Calculated properties

With r2SCAN, we obtain for a hexagonal SrSn₃O₄(213̄0) slab in No. 190 a surface energy γ of 0.47 J m⁻².
Calculations on an orthorhombic TaRu₂(110) slab in No. 62 with r2SCAN yield a surface energy γ of 2.95 J m⁻².
With r2SCAN, we obtain for an orthorhombic ordered Cu₂Se₂.₅S₀.₅(201) slab in No. 59 a surface energy γ of 0.32 J m⁻².
With r2SCAN, we obtain for the (101) surface of BaZnSn3 in I4mm a surface energy γ of 0.51 J m⁻².
Calculations on the (001) surface of Cu2TeS2 in C2/m with r2SCAN+rVV10 yield a surface energy γ of 0.07 J m⁻².
With r2SCAN+rVV10, we obtain for the (01-12) surface of GaC3NH12 in R3m (remark: may be polar) a surface energy γ of 0.28 J m⁻².
Calculations on the (302) surface of Ti5Si4 in P41212 with r2SCAN yield a surface energy γ of 2.14 J m⁻².
With r2SCAN, we obtain for a hexagonal Sr₂PdGa₃(101̄3) slab in No. 187 a surface energy γ of 0.85 J m⁻².
With r2SCAN+rVV10, we obtain for a trigonal Bi₂Ge₂Te₅(0001) slab a surface energy γ of 0.15 J m⁻².
Calculations on a CsCl-type cobalt aluminide(210) slab with r2SCAN+rVV10 yield a surface energy γ of 2.94 J m⁻².
Calculations on the (10-17) surface of MnSn(BO3)2 in R-3 with r2SCAN yield a surface energy γ of 1.00 J m⁻².
Calculations on a triclinic Lu₄Hf₃O₁₂(21̄0) slab in No. 2 with r2SCAN yield a surface energy γ of 1.23 J m⁻².
With r2SCAN, we obtain for a hexagonal TbPt₂Cu₃(202̄1) slab in No. 191 a surface energy γ of 1.64 J m⁻².
Calculations on a monoclinic Mg₂NiTa₂O₈(201̄) slab in No. 12 with r2SCAN yield a surface energy γ of 0.83 J m⁻².
With r2SCAN, we obtain for a tetragonal Ba₃Ca₄(001) slab in No. 139 a surface energy γ of 0.31 J m⁻².
Calculations on a cubic Ba₂NiUO₆(100) slab in No. 225 with r2SCAN+U yield a surface energy γ of 1.05 J m⁻².